Simulation summary

formula & case & functional & remark & result \\
\hline
hydroxylated anatase TiO2(001) surface (4.7 terminal OH/nm²) & Ti atom (in C6H16N2Ti; bonded to 2 N, and to 2 O of the surface) of the adsorbed product of the step O-H* + O-Ti(NEtMe)3* → (O)2Ti(NEtMe)2* + HNEtMe (earlier: Ti(NEtMe)4 binds at O-H and loses NEtMe as HNEtMe), coverage 0.78 per nm² & PBEsol ΔSCF on r2SCAN+rVV10 geometries & not checked against measurements; the real surface's full reconstruction is left out; the product may have lower forms; less sure for a transition metal in a compound & core-level Ti 2p3/2 binding-energy shift (relative to Ti bonded to 4 N in gaseous Ti(NEtMe)4) 1.31 eV \\
bare TiN(100) & surface Ti atom (bonded to 5 N and H; 0.1 Å below the adsorbate-free surface's top heavy atom; one of 2 alike) beside intact adsorbed SiH2, coverage 0.86 per nm² & PBEsol ΔSCF on r2SCAN+rVV10 geometries & its lab check passed, but had no case like this & core-level Ti 2p3/2 binding-energy shift (relative to the substrate's own line) 0.02 eV \\